compound	space group	system	functional	theoretical band gap [eV]
Cl3 I1 Pt1	C2/m	ε_biax = +2.4% in the (001) plane	LC-ωPBE+SOC	5.8